Calculations on the band of the bend of SiH bonded to three Si (4 modes per cell) at the reacting site before the step Si2H6(g) → SiH3* + SiH3* (at two bonded surface atoms (bare Ge and bare Ge)) on otherwise H-covered Si(110) (1.3 nm² cell) with r2SCAN+rVV10 (remark: not checked against measurements; this method's intensities are noisy on Si and Ge, and weak ones by twofold or more) yield an IR intensity per cell from the dynamic dipole normal to the surface of 2.2 km/mol.